crystal & system & functional & remark & result \\
\hline
the aqueous cleavage of the Si-N bond of SiF3-NHSiH3 (a cluster model of silicon nitride) by F⁻ & 4 further explicit waters, etchant at 1 mol/L, associative path & ωB97M-V/C-PCM//B3LYP-D4 & this method missed its lab check & free energy of adduct intermediate IM3 with respect to the isolated reactants at 25 °C -59.1 kJ mol⁻¹; free energy of the Si–N bond-breaking transition state TS4 relative to the isolated reactants at 25 °C -39.8 kJ mol⁻¹; Gibbs free energy change from the separated reactants to the product complex at 25 °C -58.2 kJ mol⁻¹ \\
the aqueous cleavage of the Si-O bond of SiF3-OSiH3 (a cluster model of SiO2) by H3PO4 & 6 further explicit waters, etchant at 1 mol/L, associative path & ωB97M-V/SMD//B3LYP-D4 & this method missed its lab check & free energy of adduct intermediate IM3 with respect to the isolated reactants at 25 °C 19.3 kJ mol⁻¹; free energy of the Si–O bond-breaking transition state TS4 relative to the isolated reactants at 25 °C 42.0 kJ mol⁻¹; Gibbs free energy change from the separated reactants to the product complex at 25 °C 29.1 kJ mol⁻¹ \\
the aqueous cleavage of the Si-O bond of SiF3-OAl(OH)3⁻ (a cluster model of a silicate of Al) by HF with H3O⁺ & 3 further explicit waters, etchant at 1 mol/L, its parts already together, associative path & PBE0-D3(BJ)/SMD//B3LYP-D4 & this method missed its lab check; includes the metal's uptake of water; the metal may hold too few waters; forms with a further bridge, which can be much lower, were left out & free energy of adduct intermediate IM3 with respect to the isolated reactants at 25 °C -27.0 kJ mol⁻¹; ΔG$_{IM4}$ relative to the sum of the isolated reactants (adduct, T = 25 °C) -44.5 kJ mol⁻¹; relative free energy ΔG of the Si–O bond-breaking transition state TS5 at 25 °C (separated reactants taken as zero) -3.9 kJ mol⁻¹; Gibbs free energy change from the separated reactants to the product complex at 25 °C -29.8 kJ mol⁻¹ \\
aqueous Si-O bond rupture in the Si(NH$_2$)(OH)$_2$-OSiH$_3$ cluster model of Si oxynitride with H$_3$PO$_4$ and H$_3$O⁺ as co-reactants & 3 extra explicit H2O, [preassociated etchant] = 1 M, associative mechanism & r²SCAN-D4/SMD//B3LYP-D4 & this method missed its lab check & free energy of adduct intermediate IM3 with respect to the isolated reactants at 25 °C -6.0 kJ mol⁻¹; ΔG‡ of TS4 measured from the separated reactants at 25 °C (Si–O scission and H transfer) 22.9 kJ mol⁻¹; ΔG$_{IM4}$ relative to the sum of the isolated reactants (adduct, T = 25 °C) -35.4 kJ mol⁻¹; TS5 Gibbs free energy w.r.t. reactants at infinite separation (H transfer, 25 °C) -5.4 kJ mol⁻¹; G$_{rel}$ of the 5th intermediate (adduct, T = 25 °C, referenced to separated reactants) 5.8 kJ mol⁻¹; ΔG(isolated reactants → TS6) at 25 °C with the Si-O bond breaking in TS6 9.8 kJ mol⁻¹ \\
the aqueous cleavage of the Si-O bond of Si(NH2)2(OH)-OSiH3 (a cluster model of silicon oxynitride) by H2F3⁻ & 3 further explicit waters, etchant at 1 mol/L, associative path & LC-ωPBE-D3(BJ)/SMD//B3LYP-D4 & this method missed its lab check & free energy of adduct intermediate IM3 with respect to the isolated reactants at 25 °C -88.2 kJ mol⁻¹; free energy of the Si–O bond-breaking transition state TS4 relative to the isolated reactants at 25 °C 7.7 kJ mol⁻¹; Gibbs free energy change from the separated reactants to the product complex at 25 °C -68.3 kJ mol⁻¹ \\
NH$_3$-assisted hydrolysis of the Si–O bond in the SiO$_2$ cluster model Si(OSiH$_3$)$_3$-OH in aqueous solution & microsolvated by 3 extra waters, 1 mol/L etchant, associative route & ωB97M-V/C-PCM//B3LYP-D4 & this method missed its lab check; a structure keeps a stray imaginary mode & free energy of adduct intermediate IM3 with respect to the isolated reactants at 25 °C 59.4 kJ mol⁻¹ \\
the aqueous cleavage of the Si-N bond of Si(NH2)(OH)2-NH2 (a cluster model of silicon nitride) by HF with H3PO4 & 3 further explicit waters, etchant at 1 mol/L, its parts already together, associative path & LC-ωPBE-D3(BJ)/SMD//B3LYP-D4 & this method missed its lab check & free energy of adduct intermediate IM3 with respect to the isolated reactants at 25 °C -85.1 kJ mol⁻¹; free energy of the Si–N bond-breaking transition state TS4 relative to the isolated reactants at 25 °C -33.0 kJ mol⁻¹; Gibbs free energy change from the separated reactants to the product complex at 25 °C -115.6 kJ mol⁻¹ \\